First-principles data

At the r²SCAN+rVV10 level, amorphous Se-As-Sb (20 at.% As and 20 at.% Sb, balance Se) (remark: a learned potential made the glass) shows an optical relative permittivity ε_opt of 9.73 and an εs of 20.4.

According to r²SCAN+rVV10, amorphous Al₀.₇₆Y₀.₁₂Zr₀.₁₂O₁.₅₆ (remark: a learned potential made the glass) has an optical relative permittivity ε_opt of 3.17 and an εs of 11.2.

At the r²SCAN+rVV10 level, amorphous Ge44As24Se32 (remark: a learned potential made the glass) shows an optical relative permittivity ε_opt of 13.4 and an εs of 19.7.

At the r²SCAN+rVV10 level, amorphous Zr36La26Si26Al12 oxide (remark: a learned potential made the glass) shows an optical relative permittivity ε_opt of 3.67 and an εs of 16.5.

At the r²SCAN+rVV10 level, amorphous Si₀.₇₅Zr₀.₂₅O₂ (remark: a learned potential made the glass) shows an optical relative permittivity ε_opt of 2.59 and an εs of 6.59.

According to r²SCAN+rVV10, amorphous aluminum silicon oxynitride (Si/(Al+Si) = 0.5, N/(N+O) = 0.1) (remark: a learned potential made the glass) has an optical relative permittivity ε_opt of 2.65 and an εs of 6.23.

At the r²SCAN+rVV10 level, amorphous Hf₀.₇₅Ti₀.₂₅O₂ (remark: a learned potential made the glass) shows an optical relative permittivity ε_opt of 4.67 and an εs of 21.2.

According to r²SCAN+rVV10, amorphous Al₀.₄Hf₀.₃₁Nb₀.₂₉O₁.₉₄ (remark: a learned potential made the glass) has an optical relative permittivity ε_opt of 3.92 and an εs of 15.8.